First-principles data

[r2SCAN] Sc3RhInAl2Ge2 (Amm2): real part of the dielectric function at 633 nm = 10, imaginary part of the relative permittivity at 633 nm = 19
[r2SCAN] La2Zn4GeSi3 (P-4m2): real part of the dielectric function at 633 nm = 0.49, imaginary part of the relative permittivity at 633 nm = 28
[r2SCAN] V2IrN (R-3m): real part of the dielectric function at 633 nm = -9.7, imaginary part of the relative permittivity at 633 nm = 31
[r2SCAN] La4AuIn12 (Im-3m): real part of the dielectric function at 633 nm = -16, imaginary part of the relative permittivity at 633 nm = 21